DFT results

HSE12s+SOC gives tetragonal Hf3Si2 [P4/mbm] (+0.5% (001) biaxial strain) a theoretical band gap E_g of 0.00 eV.

DFT-PBEsol gives hexagonal YSeH [P63/mmc] a theoretical smallest direct gap of 1.775 eV.

DFT-r2SCAN predicts that MgV2S2O4 [C2/m] (remark: doubtful) has a harmonic mean of the directional hole effective masses of 4.494 m₀.

DFT-r2SCAN predicts that tetragonal GaAl2N3 [I-4m2] (at a pressure of 6 GPa) has a lowest zone-center optical phonon frequency (negative if imaginary) of 218.2 cm-1, a directionally averaged lattice thermal conductivity κ_L at 300 K of 153.0 W/(m·K), an in-plane (⊥ c) lattice thermal conductivity at 300 K of 183.0 W/(m·K) and a direction-averaged lattice contribution to the thermal conductivity at 300 K with every element isotopically pure of 161.6 W/(m·K).

DFT-r2SCAN predicts that rhombohedral YNiAuZn [R3m] (+1.5% (0001) biaxial strain) has a lowest zone-center optical phonon frequency (negative if imaginary) of 87.60 cm-1.

SevenNet-l3i5 (machine-learned potential) predicts that monoclinic ordered In0.2Al0.8Sb [Cm] has a cell volume per atom of 31.4 Å³ per atom.

DFT-r2SCAN predicts that orthorhombic MgCd3SeTe3 [Amm2] has a cell volume per atom of 33.2 Å³ per atom.

DFT-PBEsol predicts that CuAl2-type AgIn2 (-3% equibiaxial strain in (001), other strain components zero) (remark: doubtful: the k-mesh, or the interpolation on it, may be too coarse) has a ΔE vs. the undeformed cell of 21.27 meV atom⁻¹.

DFT-r2SCAN predicts that cubic Ni2AuAg [Fm-3m] has a density of states N(E) averaged over approximately E_F ± 0.2 eV of 1.064 states/eV per atom, a mean magnitude of the group velocity on the Fermi surface of 2.421 10⁵ m/s, a degree of spin polarisation around E_F of -70.72 % and a maximum atom-resolved spin moment of 0.380 Bohr magnetons.

vdW-DF2 gives Cd2SSe [I41/amd] (at 2 GPa) a theoretical band gap E_g of 0.00 eV.

r2SCAN+SOC predicts that rhombohedral Mg3Zr2 [R-3m] has a formation energy per atom of 0.03 eV per atom.

DFT-PBEsol gives orthorhombic Rb2TlI3 [Immm] (-0.75% (001) biaxial strain) (remark: without LO-TO splitting) a highest-frequency Γ mode without LO–TO splitting of 94 cm-1.

PET-OMat-S (machine-learned potential) gives SiGe4C [P3m1] (remark: without LO-TO splitting) a highest-frequency Γ mode without LO–TO splitting of 609 cm-1.

DD-r2SCANH gives Ruddlesden-Popper Ba2SnO4 [I4/mmm] (+4.5% uniaxial strain along [100], other dimensions held) a theoretical smallest direct gap of 5.308 eV.

DFT-r2SCAN predicts that triclinic Mg2SiGeP3Bi [P1] has a cell volume per atom of 23.9 Å³ per atom.

DFT-r2SCAN gives Cd2HfSnO6 [R3] (+1.5% biaxial strain in the (0001) plane) a ΔE vs. the undeformed cell of 5.952 meV atom⁻¹ and an average in-plane normal stress (+ tensile, − compressive) of 5.022 GPa.

PET-MAD-S 1.6 (machine-learned potential) predicts that TaIr2Cu [I4/mmm] (+1.6% biaxial strain in the (001) plane, other dimensions held) (remark: without LO-TO splitting) has a highest-frequency Γ mode without LO–TO splitting of 174 cm-1.

MACE-MPA-0 (machine-learned potential) predicts that rhombohedral TiNb2AlC3 [R3m] (remark: doubtful: the cell is unstable against strain in DFT) has a single-crystal elastic constant C44 of 26.23 GPa, a polycrystalline Poisson's ratio ν (Hill average) of 0.373, a polycrystalline longitudinal elastic wave velocity v_l of 6.522 km/s, a transverse sound velocity v_t of the polycrystalline aggregate of 2.938 km/s and a Debye temperature from elastic wave velocities of 432.9 K.

PBEsol+D3(BJ) gives AgBSe2 [I-42d] a formation energy per atom of -0.03 eV per atom.

r2SCAN+rVV10 gives monoclinic NbTeSe4 [C2/c] a density of states N(E) averaged over approximately E_F ± 0.4 eV of 0.483 states/eV per atom.

SevenNet-0+D3(BJ) (machine-learned potential) predicts that monoclinic OsRuFe2P8 [C2/m] (uniaxial strain ∥ [001]: +2%, transverse dimensions constant) (remark: without LO-TO splitting) has a highest-frequency Γ mode without LO–TO splitting of 408 cm-1.

DFT-r2SCAN predicts that cubic Pd7Ag [Fm-3m] (remark: without LO-TO splitting) has a highest-frequency Γ mode without LO–TO splitting of 224 cm-1.

DFT-PBEsol predicts that monoclinic MgHg2ZnTeS3 [Cm] has a G_H of 17.71 GPa, a Hill Young's modulus E_H of 48.09 GPa, a highest Gamma-point phonon wavenumber of the calculated cell of 332.6 cm-1, an E_mix (ref. MgHg2ZnS4 and MgHg2ZnTe4, both I-42m) of 21.39 meV atom⁻¹, a polycrystalline Poisson's ratio ν (Hill average) of 0.358 and a polycrystalline longitudinal elastic wave velocity v_l of 3.674 km/s.

DFT-HSE06 gives Ba2BeN2 [I4/mmm] a theoretical smallest direct gap of 1.736 eV.